Calculated properties

At the PBE+D3(BJ) level, a two-dimensional crystal of ordered BiSbSe1.5Te1.5 (space group Pm) (thickness of 2 layers) shows a cleaving energy of 0.44 J/m^2.
At the PET-OMat-S+D3(BJ) (machine-learned potential) level, a two-dimensional crystal of hafnium zirconium selenide Hf2ZrSe6 (space group C2/m) (1L) shows a cleaving energy of 0.43 J/m^2.
At the PBE+D3(BJ) level, a two-dimensional crystal of HfSTe (space group P3m1) (thickness of 4 layers) shows a cleaving energy of 0.46 J/m^2.
According to LDA, a two-dimensional crystal of GeSbScTe4 (space group R3m) (1L) has a cleaving energy of 0.25 J/m^2.